DFT results

formula	system	functional	remark	result
V_As near the Al2O3/In0.5Ga0.5As(110) interface	0.6 Å into the In0.5Ga0.5As from interface 1, the upper (110) face of In0.5Ga0.5As against Al2O3, at a site bonded to 1 Al + 2 Ga + 1 In	TASK	one site in one model; a metastable level in HSE06; the same calculation in HSE06 missed its lab check	thermodynamic charge-state transition energy (+1/0) from the valence band top of In0.5Ga0.5As 0.34 eV
Ga-for-As substitution near the interface of pseudomorphic In0.5Ga0.5As on InP(001)	In0.5Ga0.5As side of interface 1, d = 6.7 Å, NN = 2 Ga + 2 In	DFT-HSE06	one site in one model; this method missed its lab check	thermodynamic charge-state transition energy (0/-1) from the valence band top of In0.5Ga0.5As 0.45 eV; CTL (0/-1) depth below the In0.5Ga0.5As CBM 0.06 eV; thermodynamic charge-state transition energy (0/-1) from the valence band top of InP 0.92 eV; CTL (0/-1) depth below the InP CBM 0.40 eV